Q: What does r2SCAN+rVV10 give for the reaction Cl* + PH3 → PH2* + HCl on Si(100)-(2×1), with one Cl on each dimer atom (1.18 nm² cell) (remark: this method missed its lab check on barriers)?
A: The transition-state energy relative to the adsorbed state is 0.94 eV and the ETS − E(separated reactants) is 0.80 eV.

Q: What does RPBE on rescaled r2SCAN geometries give for a free-standing [100] nanowire (d = 0.62 nm) of IrSi (iridium monosilicide) (Pnma, No. 62) (12 atoms per unit cell, composition Ir6Si6) (remark: not checked against measurements)?
A: The E − E_bulk per atom at 0 K is 1.091 eV atom⁻¹ and the effective surface energy γ_eff at 0 K (excess energy per nominal area) is 1.89 J/m^2.